Computed values

[HSE06 hybrid DFT] RbMn3FeO8 (Cm): sizes of the largest moments within atomic spheres (Fe) = 3.98 μB, sizes of the largest moments within atomic spheres (Mn) = 2.63 μB, sizes of the largest moments within atomic spheres (O) = 0.23 μB